{"compound": "Al(C2H5)2(acetylacetonate) adsorbed on Al/Co-terminated CoAl(110)", "system": "acac: acetylacetonate", "method": "r2SCAN+rVV10//rev-vdW-DF2", "remark": "the same calculation in rev-vdW-DF2 missed its lab check; the program warned about an electronic state; the slab's lower magnetic state isn't used", "binding energy to the surface (negative if bound) [eV]": -2.20, "formation energy relative to Al(s), CH4(g), H2O(g) and H2(g) [eV]": 4.95}
{"compound": "MoOBr(ads) on β-Mo2N(001) (Mo/N-term.)", "method": "optB88-vdW//rev-vdW-DF2", "remark": "the same calculation in rev-vdW-DF2 missed its lab check", "binding energy to the surface (negative if bound) [eV]": -5.92, "formation energy relative to Mo(s), HBr(g), H2O(g) and H2(g) [eV]": -2.82}